Simulation summary

compound, system, functional, remark, log10 of the zero-point-corrected reverse rate per second (at 125 °C), log10 of the zero-point-corrected reverse rate per second (at 400 °C)
non-defect O atom near the interface of a-InGaZnO4 with an a-Al2O3 overlayer, "3.9 Å into the amorphous InGaZnO4 from interface 2, total charge +1, reaction: O-H → H on another O, sought towards the channel's middle", HISS + transition-state theory with a kT/h prefactor, one path at one site in one model; may include a change elsewhere in the stack; the products have a lower arrangement; not checked against measurements, 3.7, 7.7
a Ga dangling bond (backed by two As and one O) near the interface of Al2O3 on Ga-terminated GaAs(001), "0.5 Å into the GaAs from interface 2, the lower cation-terminated (001) face of GaAs against Al2O3, total charge 0, reaction: Ga• + HF → Ga-F + H", HSE06 + transition-state theory with a kT/h prefactor, "one path at one site in one model; the released atom ends up bonded, not free; not checked against measurements", -4.0, 3.2
O vacancy close to the o-Hf0.5Zr0.5O2(100)/a-SiO2 heterointerface, "5.0 Å into the amorphous SiO2 from interface 1, total charge 0, reaction: Si-Si + a free H atom → Si• + H-Si, or a bridge of H", r2SCAN + transition-state theory with a kT/h prefactor, one path at one site in one model; may include a change elsewhere in the stack; not checked against measurements, -3.9, 3.2
near-interface N dangling bond with two Si back bonds for Si3N4 on polar-oriented Al0.25Ga0.75N, "4.8 Å into the amorphous Si3N4 from interface 2, the N face, (000-1), of Al0.25Ga0.75N against Si3N4, total charge 0, reaction: N• + H2 → N-H + H", HISS + transition-state theory with a kT/h prefactor, one path at one site in one model; not checked against measurements, 5.7, 8.9
vacant O site near the interface of the HfO2/SiO2 stack on the (001) face of Si, "1.1 Å into the amorphous HfO2 from interface 2, the first interface of SiO2 with HfO2, total charge +1, reaction: H in the O vacancy → the vacancy + H on a nearby anion", HISS + transition-state theory with a kT/h prefactor, one path at one site in one model; the products have a lower arrangement; not checked against measurements, 7.0, 9.6
"V_O near the a-SiO2/a-InGaZnO4 interface, model 2", "2.1 Å into the amorphous InGaZnO4 from interface 2, total charge 0, reaction: the O vacancy + H2 → 2 H on its cations", RPBE + transition-state theory with a kT/h prefactor, one path at one site in one model; the H2 is bound to the site; not checked against measurements, 4.7, 8.3
oxygen vacancy (V_O) in the vicinity of the Si4O5N2/Si(001) interface, "0.3 Å into the amorphous Si4O5N2 from interface 1, total charge 0, reaction: Si-Si + HF → Si-F + H-Si", RPBE + transition-state theory with a kT/h prefactor, one path at one site in one model; not checked against measurements, -15.2, -3.5
non-defect O atom near the interface of a-In2O3 with an a-HfO2 overlayer, "1.0 Å into the amorphous HfO2 from interface 1, total charge +1, reaction: O-H → H on another O, sought towards the channel's middle", HSE06 + transition-state theory with a kT/h prefactor, one path at one site in one model; not checked against measurements, 7.1, 9.7